| Crystal | Space group | System | Functional | Remark | Result |
|---|---|---|---|---|---|
| amorphous SiO₂ with a methylated surface, used as a model of SiOCH, having 2.8 Si-CH₃ and 1.4 OH per square nanometer | - | reaction OH* + BuSH → SBu* + H2O (BuSH = butanethiol), 1.45 nm² surface unit cell, gas-phase pressure of 10 Pa | transition-state theory on r²SCAN+rVV10 | this method missed its lab check on sticking probabilities; one patch of a glass that a learned potential made; the slab may have a lower form; with estimated vibrations | Ea(from adsorbed state, 250 °C) in the Arrhenius rate law 1.63 eV; log10(ν / s⁻¹) of the reaction out of the adsorbed state at 250 °C 11.5; lg(k/s⁻¹) for the reaction starting from the adsorbed state, 250 °C -4.2; log10(k_−1/s⁻¹) for the reverse step at 250 °C 4.1; log10 of the probability of reaction per gas-surface collision at 250 °C -15.0 |
| aqueous half-reaction [Co(OH)3(H2O)3] + e⁻ ⇌ [Co(OH)3(H2O)]⁻ + 2 H2O | - | - | ωB97M-V/C-PCM//B3LYP-D4 with no outer waters and a literature proton hydration energy | the same calculation in ωB97M-V/SMD missed its lab check | standard reduction potential on the SHE scale 0.94 V |
| bare β-Ga2O3(010) | - | reaction Ga* + ZrCl4(g) → [1 Zr in Ga's place, with 1 Cl adsorbed]* + GaCl3(g) at a top Ga atom (originally bonded to 3 O), 1.37 nm² cell | ωB97M-V//r²SCAN+rVV10 | not checked against measurements; the surface is metastable, as it has a lower form | reaction energy ΔE of the surface conversion -2.40 eV |
| monoclinic HfO2 | P21/c | interstitial B, net spin 0 μB at charge +1 and 1 μB at charge 0 | r2SCAN | one charge is never the lowest (negative U); the host also self-traps holes; such energies were too low in their lab check | classical (Franck-Condon) emission energy for radiative hole capture at charge 0 2.81 eV |
| gaseous Se(iPr)2 | - | name: diisopropylselenium | B2GP-PLYP-D3(BJ)//ωB97X-D3(BJ) | not checked against measurements; the ion is at best metastable | adiabatic EA with the anion optimized to a complex of weakly interacting fragments -0.48 eV; anion vertical detachment energy (anion consists of loosely bound fragments) 1.99 eV |
| surface reaction RhH(PF₃)₃_ads → Rh(PF₃)₃_ads + H_ads on RhAl(110), Al/Rh termination | - | - | RPBE//rev-vdW-DF2 | - | reaction barrier measured from the adsorbed reactant 0.10 eV |
| amorphous multicomponent oxide with In, Ga and Zn cations in a mole ratio of 1:1:4 | - | O atom (bonded to 2 In and 2 Zn; 2.91 Å from the defect) at an O vacancy (charge 0; the missing O was bonded to 1 In, 1 Ga and 2 Zn; nearest metals Ga at 1.6 Å, Zn at 1.7 Å, In at 2.4 Å, Zn at 2.6 Å and Zn at 3.3 Å) | r2SCAN | not checked against measurements; a learned potential made the glass; with the core hole its sign may differ | ΔEB(O 1s, initial state) with respect to the pristine-film O average 0.19 eV; O 1s binding energy shift in the initial-state approximation, relative to the same atom without the defect 0.23 eV |
| free-standing 2H-WS₂ monolayer with Bi at the W site | - | - | dielectric-dependent range-separated hybrid r²SCAN | such values missed their lab check | (2-/-) CTL above the VBM 2.77 eV; (2-/-) CTL below the CBM 0.16 eV; (-1/-2) transition level referenced to vacuum -3.66 eV |
| amorphous multicomponent oxide with In, Ga and Zn cations in a mole ratio of 1:3:2 | - | In atom (with a share of the trapped electrons; neighbours O at 2.07, 2.20, 2.28 and 2.44 Å; nearest metal Ga at 2.57 Å; 2.84 Å from the defect) at interstitial H (charge -1; as a hydroxyl; nearest metals Ga at 2.4 Å, Ga at 2.5 Å, Zn at 2.6 Å, Zn at 2.7 Å and In at 2.8 Å) | r²SCAN ΔSCF | not checked against measurements; a learned potential made the glass; metals trap two of the electrons, and in HSE06 such forms are almost never as stable as charge +1; without the cell's charged background, about 0.2 eV higher per unit of positive charge | In 3d core-level shift (CLS) from the mean In binding energy in the pristine film -0.22 eV |
| reaction Ni(iPr-dad)2(g) + 2 SiH4(g) → NiSi2(s) + 8/3 CH3C(CH2)NH2(g) + 4/3 CH2CNH(g) + 8/3 C2H4(g) + 10/3 H2(g) | - | iPr-dad: 1,4-diisopropyl-1,4-diazabutadiene | rev-vdW-DF2 | this method missed its lab check, putting depositions too far uphill | E_elec(products) − E_elec(reactants) 3.47 eV; reaction free energy at 200 °C with each gas at 1 bar -2.42 eV; reaction free energy at 300 °C with each gas at 1 bar -3.56 eV; reaction free energy at 400 °C with each gas at 1 bar -4.69 eV |
| water attack on cluster-modeled InSb (In(OH)₂(H₂O)-SbH₂) with In-Sb bond rupture in aqueous solution | - | hydrolyzed in pure water, 3 more waters included explicitly | B3LYP-D4/C-PCM | this method missed its lab check; the metal has fewer neighbors than in many solids, so may react far more easily than its film; the metal may hold too few waters; ωB97M-V's barriers on metals are below measured ones | free energy difference at 25 °C between the two points that fix the ωB97M-V barrier (upper minus lower) 130.6 kJ mol⁻¹ |
| second transition state in the aqueous cleavage of the Si-N bond of Si(NHSiH3)(OSiH3)(OH)-NHSiH3 (a cluster model of silicon oxynitride) by acid hydrolysis with H3O⁺ | - | 3 further explicit waters, etchant at 1 mol/L, associative path; at this point: H transfer | ωB97M-V/SMD//B3LYP-D4 | - | Wiberg bond order (WBO) of the silicon–nitrogen bond to the leaving group 0.41; IAO atomic charge at the Si centre 1.81 e; net atomic charge of the leaving N from IAO population analysis -0.93 e |
| gas-phase dissociation Ru(acac)2(CO)⁺ → Ru(acac)2⁺ + CO | - | acac: acetylacetonato | ωB97M-V//ωB97X-D3(BJ) | not checked against measurements | 0 K dissociation energy 1.12 eV |
| Ti adatom on bare TiC(100) | - | unreacted adsorbed state | PBEsol | the same calculation in r2SCAN+rVV10 missed its lab check | atomic binding energy to the surface, referenced to the atom in vacuum (positive if bound) 4.55 eV |
| the aqueous reaction H3PO4 + SiH(OSiH3)3 → P(O)(OH)2(OSiH(OSiH3)2) + SiH3(OH) | - | undissociated molecules at 1 mol/L in pure water, no explicit solvent | r²SCAN-D4/SMD//B3LYP-D4 | checked against only a few measurements | Gibbs free energy change for the reaction at 25 °C 14.5 kJ mol⁻¹ |
| amorphous InGaZnO4 | - | Ga atom (bonded to 4 O at 1.83 to 1.84 Å), defect-free, quenched sample 6 | LAK on r²SCAN geometries | such values missed their lab check; a learned potential made the glass | nuclear quadrupole coupling constant C_Q of ⁷¹Ga 9.5 MHz |
| B31 rhodium silicide | - | - | PBEsol | not checked against measurements | specific Sharvin conductance, (001) plane 0.235 ×10¹⁵ S/m²; specific Sharvin conductance, (100) plane 0.115 ×10¹⁵ S/m²; specific Sharvin conductance, (010) plane 0.345 ×10¹⁵ S/m²; specific Sharvin conductance, (110) plane 0.305 ×10¹⁵ S/m²; specific Sharvin conductance, (101) plane 0.176 ×10¹⁵ S/m²; specific Sharvin conductance, (011) plane 0.331 ×10¹⁵ S/m² |
| initially bare InP(110), after adsorbing 2.0 HBr per nm² | - | reaction HBr(g) → HBr(surface, split or whole), 1.47 nm² cell | HSE06//r²SCAN+rVV10 | r2SCAN+rVV10 missed its lab check on metals | mean ΔE_rxn from zero up to this coverage -1.61 eV; average ΔE of reaction over the coverage range from 0.7 per nm² to the present coverage -1.67 eV |
| substitutional N on the C site in the Ti₃AlC(001)/m-HfO₂(001)/Ti₃AlC(001) metal–insulator–metal stack | - | in the electrode, 2.1 Å from interface 1, coordinated by 6 Ti, 7.5×10¹³ cm⁻² | LAK | one site in one model; only its sign was checked against measurements | change in electron barrier height, ΔΦB,n (positive = higher EWF) 0.03 eV |
| reaction SiCl(NH₂)₃(g) + e⁻ → SiCl(NH₂)₂(g) + NH₂⁺(g) + 2e⁻ | - | - | CCSD(T)//ωB97X-D3(BJ) | not checked against measurements | thermodynamic threshold (T = 0 K) 15.92 eV |
| magnesium oxide | - | oxygen-site fluorine complexed with oxygen-site fluorine, energetically preferred configuration in each charge state | r2SCAN | the pair may not be bound; not checked against measurements | minimum principal component of the elastic dipole tensor, charge state +2, Fermi level at the valence band maximum (positive for expansion) 5.5 eV; intermediate principal value of the elastic dipole tensor (positive = expansive) for charge state +2, Fermi level at the VBM 6.0 eV; P_max(q = +2, EF = E_VBM), largest eigenvalue of the elastic dipole tensor (positive = expansion) 6.4 eV |
| bare Ru(0001) surface | - | reaction RuO4 → RuO3* + O* at a full inhibitor layer of trimethylamine (bound by NMe3 → C3H8N* + ½ H2; 3.2 per nm²), A = 1.57 nm² per cell | rev-vdW-DF2//r²SCAN+rVV10 | not checked against measurements | reaction energy with the products still adsorbed, referenced to the separated reactants -4.14 eV |
| amorphous Al₂O₃ with 7.2×10¹⁴ OH/cm² | - | MoCl5 adsorbed on a full inhibitor layer of butylphosphonic acid (bound by BuPO3H2 + OH* → PC4H10O3* + H2O; 5.4 per nm²), less one molecule per cell,, 1.11 nm² surface unit cell, gas-phase pressure of 10 Pa | transition-state theory on HSE06-D3(BJ)//r²SCAN+rVV10 | not checked against measurements; one patch of a glass that a learned potential made; the reference layer relaxed to a lower form; the slab has a lower form; with estimated vibrations | log10(equilibrium coverage) of the molecularly adsorbed species at 400 °C, as a fraction of sites and with reactions neglected -4.3 |
| wet chemical oxidation of the Si-Sn bond in SiGeSn (cluster model SiH₂(OH)-SnH₃) by aqueous H₂O₂ | - | with 3 extra water molecules treated explicitly, 1 mol L⁻¹ etchant, oxidation via a multistep mechanism | ωB97M-V/SMD//B3LYP-D4 | this method missed its lab check; the change with temperature is unreliable; a lower path may exist | overall free-energy barrier ΔG‡ (80 °C, largest climb from the reactants or any earlier minimum) 93.3 kJ mol⁻¹; base-10 logarithm of the per-bond Eyring rate in s⁻¹ at 80 °C and an etchant concentration of 1 mol L⁻¹ -0.9 |
| β-silicon nitride | P6₃/m, No. 176 | nitrogen-site phosphorus, charge +1, spin 1/2, on the N site with 3 Si at a mean 1.73 Å, about C3h symmetry, nucleus: Si with 3 N at 1.70 to 1.71 Å and 1 P at 2.12 Å, 2.12 Å from the atom with the most spin, mean of 3 alike | PBEsol on HSE06 geometries | this charge is never the stable one; the isotropic part lacks core polarization | ²⁹Si isotropic hyperfine coupling constant 14.8 MHz; anisotropic ²⁹Si hyperfine constant b (A∥ = a + 2b) 0.75 MHz |
| 2H-molybdenum disulphide | - | sulfur-site carbon | HSE06 | a further charge may be stable | max. stable charge state q 0.00 e; lowest stable charge state q -1 e |
| otherwise H-covered Si(001) with a (2×1) reconstruction | - | reaction C2H4(g) → C2H4* (addition to dangling bonds; one C atom bonds to each site) at the two atoms of one dimer (bare Ge and bare Ge), A = 2.36 nm² per surface cell | r²SCAN+rVV10 | not checked against measurements | adsorption energy before reaction, E(adsorbed) − E(separated) -0.70 eV; energy change on going from the separated reactants to the product -1.60 eV |
| a Si dangling bond (backed by two Ge and one Si) near the interface of HfO2/SiO2 on Si0.75Ge0.25(001) strained to Si | - | 0.6 Å into the Si0.75Ge0.25 from interface 4, the lower (001) face of Si0.75Ge0.25 against SiO2, total charge 0, reaction: Si• + HCl → Si-Cl + H | r2SCAN | one path at one site in one model; the released atom ends up bonded, not free; not checked against measurements | total-energy change from initial to final state -0.44 eV |
| bare Cu(111) | - | reaction Hf(OtBu)4 → C16H35HfO4* + H* (by C-H scission; Hf(OtBu)4 = tetrakis(tert-butoxo)hafnium) at a full inhibitor layer of butylphosphonic acid (bound by BuPO3H2 → PC4H10O3* + ½ H2; 5.4 per nm²), 1.48 nm² cell, gas at 10 Pa | transition-state theory on optB88-vdW//r²SCAN+rVV10 | not checked against measurements; a surface atom is drawn up, over an unknown barrier; from a constrained structure, not a true saddle; the final products' energy is unknown; with estimated vibrations | log10 of the net rate per site in s⁻¹ at 150 °C, ignoring competing reactions -29.7; log10 of the net rate per site in s⁻¹ at 250 °C, ignoring competing reactions -25.1; log10 of the net rate per site in s⁻¹ at 350 °C, ignoring competing reactions -21.9 |
| gaseous ZnFCl⁺ | - | doublet, cation of: chlorofluorozinc | ωB97X-D3(BJ) | - | energy of zero-point vibrations 0.075 eV |
| Mn on the Al sublattice at the Σ5 (310)[001] symmetric tilt GB of Cu3Au-type Al₃Sc | - | one impurity atom per 1.06 nm² | PBEsol | not checked against measurements | ΔE_seg for the lowest-energy segregation site, bulk Al₃Sc substitutional reference (negative = attractive) -1.32 eV |
| gaseous BI2 | - | name: boron diiodide | ωB97M-V//ωB97X-D3(BJ) | - | B 2s character of the added electron's orbital in the geometry-optimised anion 36 %; I 5p character of the added electron's orbital in the geometry-optimised anion 34 %; B 2p character of the added electron's orbital in the geometry-optimised anion 26 %; excess-electron MO fraction outside the free atoms' occupied AO shells (optimized anion) 5 %; root-mean-square radius of the excess electron's orbital at the optimized anion geometry 2.1 angstrom |